Computed values

A surface Al atom (bonded to 6 Ru and 4 Al, and to W of the adsorbate; 0.1 Å below the adsorbate-free surface's top heavy atom) beside reacted W(CO)6 (split into C4O4W (on Al and Ru) and 2 × CO (on Ru)) on bare RuAl (110) substrate (at a coverage of 1.00/nm²) was studied in r²SCAN+rVV10 (remark: other products may be lower), where its smallest bonded Al–Ru distance equals 2.52 Å, its longest Al-Ru bond distance equals 2.63 Å, its shortest Al–Al bond length equals 2.92 Å, its maximum Al–Al bond length equals 3.00 Å and its substrate–adsorbate bond distance d(Al–W) equals 2.75 Å.